## LaV2Fe9 (R-3m, #166)
r2SCAN results
plasma frequency: 2.73 eV
rms Fermi velocity: 2.25 ×10⁵ m/s
resistivity times mean free path: 20.7 ×10⁻¹⁶ Ω m²
lowest plasma frequency: 2.70 eV
highest plasma frequency: 2.80 eV
resistivity times mean free path along best axis: 18.8 ×10⁻¹⁶ Ω m²